Calculated properties

Al(CH$_3$)Br* dissociation into AlBr* and CH$_3$* on Mo(110)
functional: r²SCAN+rVV10//rev-vdW-DF2
remark: the same calculation in rev-vdW-DF2 missed its lab check; a bond is so stretched that an adsorbate may be little more than its pieces; the barrier may be far too high, as the path may not begin at the reactant's lowest pose; no saddle, as the path falls straight to the products
forward barrier on the proposed reaction coordinate, measured from the adsorbed reactant: 0.77 eV

Al(CH$_3$CH(CH$_2$)CH$_3$)I2* → AlI$_2$* + CH$_3$CH(CH$_2$)CH$_3$* on the Al-terminated Al$_3$Ta(110) surface
functional: RPBE//rev-vdW-DF2
remark: no saddle was found on the path
forward barrier on the proposed reaction coordinate, measured from the adsorbed reactant: 0.26 eV
E$_a$,app along the proposed path (gas-phase reactant as reference): -0.71 eV

the reaction SiCl2OH* → SiCl2* + OH* on Si-terminated tetragonal WSi2(112)
functional: optB88-vdW//rev-vdW-DF2
remark: the same calculation in rev-vdW-DF2 missed its lab check; no saddle, as the path falls straight to the products; the top lies below the separated reactants or products
forward barrier on the proposed reaction coordinate, measured from the adsorbed reactant: -0.03 eV

the reaction Mo(NH)(PF3)* → Mo(NH)* + PF3* on Mo/N-terminated β-Mo2N(001)
functional: r²SCAN+rVV10//rev-vdW-DF2
remark: the same calculation in rev-vdW-DF2 missed its lab check; an earlier saddle may be higher; no saddle was found on the path; further bonds break past the saddle
forward barrier on the proposed reaction coordinate, measured from the adsorbed reactant: 0.76 eV

reaction Al(dmap)(CH3)* → Al(CH3)* + dmap* on Al/Ni-terminated NiAl(110), dmap: 1-dimethylamino-2-propoxide
functional: optB88-vdW//rev-vdW-DF2
remark: the same calculation in rev-vdW-DF2 missed its lab check; no saddle was found on the path
forward barrier on the proposed reaction coordinate, measured from the adsorbed reactant: 0.89 eV

AlHF(ads) → AlF(ads) + H(ads) on the Ir(111) surface
functional: r²SCAN+rVV10//rev-vdW-DF2
remark: the same calculation in rev-vdW-DF2 missed its lab check; a bond is so stretched that an adsorbate may be little more than its pieces; no saddle was found on the path
forward barrier on the proposed reaction coordinate, measured from the adsorbed reactant: 0.19 eV

RhH(PF$_3$)$_2$(a) → RhH(PF$_3$)(a) + PF$_3$(a), RhAl(110), Al/Rh termination
functional: rev-vdW-DF2
remark: this method missed its lab check; no saddle, as the path falls straight to the products
forward barrier on the proposed reaction coordinate, measured from the adsorbed reactant: 0.64 eV

RhH(PF$_3$)$_3$* dissociation into RhH(PF$_3$)$_2$* and PF$_3$* on Rh(111)
functional: optB88-vdW//rev-vdW-DF2
remark: the same calculation in rev-vdW-DF2 missed its lab check; no saddle was found on the path
forward barrier on the proposed reaction coordinate, measured from the adsorbed reactant: 0.04 eV

fragmentation of adsorbed Mo(OH)Cl$_4$ into MoCl$_4$ and OH adspecies on Si-terminated t-MoSi$_2$(112)
functional: r²SCAN+rVV10//rev-vdW-DF2
remark: the same calculation in rev-vdW-DF2 missed its lab check; no saddle was found on the path; further bonds break past the saddle
forward barrier on the proposed reaction coordinate, measured from the adsorbed reactant: 0.00 eV

reaction Al(Cp)* → Al* + (Cp)* on Al-terminated θ-CuAl2(001)
functional: r²SCAN+rVV10//rev-vdW-DF2
remark: the same calculation in rev-vdW-DF2 missed its lab check; no saddle was found on the path
forward barrier on the proposed reaction coordinate, measured from the adsorbed reactant: 0.68 eV
E$_a$,app along the proposed path (gas-phase reactant as reference): -0.87 eV

elementary step Al(C$_2$H$_5$)$_2$Cl* → Al(C$_2$H$_5$)$_2$* + Cl* at the Al/Sc-terminated (111) surface of Al$_3$Sc
functional: rev-vdW-DF2
remark: this method missed its lab check; no saddle was found on the path
forward barrier on the proposed reaction coordinate, measured from the adsorbed reactant: 0.10 eV
E$_a$,app along the proposed path (gas-phase reactant as reference): -1.60 eV

the reaction Ti(N(CH3)2)(Cp)* → Ti(Cp)* + N(CH3)2* on Si-terminated C49-TiSi2(021) (axes a < c < b)
functional: r²SCAN+rVV10//rev-vdW-DF2
remark: the same calculation in rev-vdW-DF2 missed its lab check; no saddle was found on the path
forward barrier on the proposed reaction coordinate, measured from the adsorbed reactant: 0.10 eV